First-principles data

## In at the Σ13 (431)[-111] symmetric tilt grain boundary in bcc Mo, one solute atom per 1.01 nm²
DFT-r2SCAN results
remark: not checked against measurements
solute segregation energy at the fracture surface, lowest-energy site of both surfaces, relative to a substitutional site in bulk Mo (negative means attraction to the surface): -2.46 eV